Simulation summary

We ran r2SCAN+rVV10//rev-vdW-DF2 on the CHNH2 adsorbate on Mo(111) (remark: the same calculation in rev-vdW-DF2 missed its lab check) and found that its formation energy relative to CH4(g), NH3(g) and H2(g) is 0.71 eV.
We ran DFT (r2SCAN) on an O atom (bonded to 1 In, 1 Ga and 2 Zn; to 1 Ga and 2 Zn without the defect; 3.37 Å from the defect) at interstitial H (charge -1; as a hydroxyl; nearest metals Zn at 2.3 Å, Ga at 2.4 Å, Ga at 2.4 Å, In at 2.8 Å and In at 2.9 Å) in amorphous multicomponent oxide with In, Ga and Zn cations in a mole ratio of 2:2:1 (remark: not checked against measurements; a learned potential made the glass; it may ionize in a larger cell; metals trap two of the electrons, and in HSE06 such forms are almost never as stable as charge +1; without the cell's charged background, about 0.2 eV higher per unit of positive charge; with the core hole its sign may differ) and found that its initial-state ΔBE(O 1s) vs. the O mean in the defect-free film is 0.04 eV and its O 1s binding energy shift in the initial-state approximation, relative to the same atom without the defect is 0.22 eV.
We ran detailed balance with unit sticking on optB88-vdW//rev-vdW-DF2 on SiCl3N(C(CH3)(NCH(CH3)2))(CH(CH3)2)(ads) on NiSi(111) with Ni/Si surface termination (remark: the same calculation in rev-vdW-DF2 missed its lab check on binding energies; a lower, chelated state may have been missed) and found that its lg(k_des/s⁻¹) at T = 200 °C is 7.1, its lg(k_des/s⁻¹) at T = 300 °C is 9.4 and its lg(k_des/s⁻¹) at T = 400 °C is 10.9.
When one Mg atom on free-standing pristine monolayer GaS (where it lands) is calculated with r2SCAN+rVV10, the Mg Bader charge is 0.10 e, the Hirshfeld magnetic moment of Mg is 0.00 μB, the net magnetic moment (spin) is 0 μB and the shortest magnesium–sulfur distance is 3.89 Å.
When a perovskite superlattice with SrTiO3 and LaAlO3 layered parallel to the (001) plane (3 and 1 cation planes in turn, stress-free, space group P4bm, pseudocubic axes a ≤ b, single domain at 0 K and fixed strain) is calculated with DFT (LDA) (remark: the same calculation in r2SCAN+rVV10 missed its lab check; omits the quantum motion that keeps real SrTiO3 non-polar), the average static dielectric constant is 85.6, the out-of-plane static dielectric constant is 37.8, the static dielectric constant along a is 109, the static dielectric constant along b is 109 and the c-axis static dielectric constant is 37.8.
We ran LC-ωPBE-D3(BJ)/SMD//B3LYP-D4 on the breaking of the Ge-H bond by aqueous HF2⁻ in germanium modeled as the cluster Ge(GeH3)2F-H (explicit solvation by 3 further H2O, 1 mol dm⁻³ etchant, by an associative mechanism) (remark: this method missed its lab check; no saddle was found, so a constrained structure stands in for it) and found that its first transition-state free energy referenced to the reactants at infinite separation (germanium–fluorine bond formation, 25 °C) is 33.2 kJ mol⁻¹.
When a Ga atom (bonded to 4 O; 3.78 Å from the defect) at interstitial H (charge +1; as a hydroxyl; nearest metals In at 2.6 Å, In at 2.6 Å, Zn at 2.8 Å, Ga at 3.0 Å and Ga at 3.0 Å) in InGaZnO4 (amorphous, low density, 5.53 g/cm³) is calculated with LAK on r2SCAN geometries (remark: such values missed their lab check; a learned potential made the glass), the ⁷¹Ga QCC (C_Q) is -24.7 MHz.
We ran HSE06 on r2SCAN geometries on a Zn atom (neighbours O at 1.92, 1.97, 2.03 and 2.03 Å; nearest metal Zn at 2.85 Å; 5.23 Å from the defect) at an O vacancy (charge +1; the missing O was bonded to 1 Ga and 3 Zn; nearest metals Ga at 2.0 Å, Zn at 2.2 Å, Zn at 2.3 Å, Zn at 2.7 Å and Zn at 3.3 Å) in amorphous Ga-Zn mixed oxide with a molar Ga-to-Zn ratio of 1:2 (remark: a learned potential made the glass; this form is never the stable one in HSE06) and found that its s-channel spin population in the atom's projector augmented-wave sphere is 0.002 electrons, its p spin population ρp inside the atom's PAW sphere is 0.001 electrons and its d-orbital spin population in the atom's PAW sphere is 0.000 electrons.
When the etch step (*Ge)(*Si)GeCl2 + HCl(g) → (*Si)GeCl3 + *GeH (HCl breaking the Ge-Ge back bond; once the site has reacted with 1 HCl) on (2×1)-reconstructed Si0.5Ge0.5(100) surface with each dimer atom terminated by one chlorine atom (at the Ge that starts bonded to Cl at 2.17, Cl at 2.18, Si at 2.41 and Ge at 2.45 Å, whose 2.45 Å bond breaks, 1.22 nm² cell) is calculated with RPBE//r2SCAN+rVV10 (remark: r2SCAN+rVV10 missed its lab check on barriers; includes the strain of a crowded layer; one random arrangement of the alloy), the activation energy from the adsorbed state is 2.08 eV, the relative TS energy (separated reactants = 0) is 2.16 eV, the activation energy of the reverse reaction is 1.39 eV and the largest energy rise from any state to a later one on the reaction profile (overall barrier) is 2.16 eV.
When the reaction SiH2I* → SiHI* + H* on Co/Si-terminated CoSi(100) is calculated with harmonic transition-state theory on RPBE//rev-vdW-DF2, the decadic logarithm of the forward rate coefficient in s⁻¹ at 200 °C is 11.0, the decadic logarithm of the forward rate coefficient in s⁻¹ at 300 °C is 11.4 and the decadic logarithm of the forward rate coefficient in s⁻¹ at 400 °C is 11.7.
We ran HSE06 on r2SCAN geometries on an In atom (bonded to 5 O and 1 H; to 5 O without the defect; 1.99 Å from the defect) at an O vacancy holding one H (charge -1; as H on metal; the missing O was bonded to 2 In and 1 Ga; nearest metals In at 1.7 Å, In at 1.8 Å, In at 2.1 Å, In at 3.0 Å and In at 3.6 Å) in amorphous multicomponent oxide with In, Ga and Zn cations in a mole ratio of 4:1:1 (remark: such values missed their lab check, which had only other elements; a learned potential made the glass; it may ionize in a larger cell; metals trap two of the electrons, and in HSE06 such forms are almost never as stable as charge +1) and found that its nuclear quadrupole interaction constant C_Q(¹¹⁵In) is -148 MHz.
When a slab model of the monoclinic HfO2 (-111) surface (P21/c, free-standing, 5 cation layers) (4 HF adsorbed on each surface per 44 Å² cell) is calculated with r2SCAN+rVV10 (remark: not checked against measurements), the average bond length d_avg in cation layer 1 from the surface (mean of both sides of the slab) is 2.124 Å, the average bond length d_avg in cation layer 2 from the surface (mean of both sides of the slab) is 2.123 Å and the average bond length d_avg in cation layer 3 from the surface (mean of both sides of the slab) is 2.125 Å.